{"compound": "dissociation of adsorbed CH2NH into adsorbed CH2N and H on Mo(321)", "method": "RPBE//rev-vdW-DF2", "activation barrier from the adsorbed reactant [eV]": 1.15, "energy of the transition state relative to the gas-phase reactant [eV]": -0.70}
{"compound": "dissociation of adsorbed NHN into adsorbed N2 and H on Ru(0001)", "method": "r²SCAN+rVV10//rev-vdW-DF2", "remark": "the same calculation in rev-vdW-DF2 missed its lab check", "activation barrier from the adsorbed reactant [eV]": 0.98}